First-principles data

crystal, symmetry, theory, result, measured
La2PI2, P-3m1, "r2SCAN, from the Fermi surface", average plasma frequency 2.70 eV, -
Ac2Hf3O9, P-3c1, "r2SCAN, of the electrons alone, at long wavelengths", n 2.056; Δn 0.039, -
ScSCl, P3m1, rev-vdW-DF2, density 2.71 g cm⁻³, -
kesterite Cu2ZnSiTe4, -, r2SCAN+rVV10, density 5.80 g cm⁻³; energy relative to competing phases 6 meV atom⁻¹; crystal binding energy relative to isolated atoms 3.31 eV per atom, Cu2ZnSiTe4 (tetragonal): density = 5.795 g/cm³ (from X-ray cell)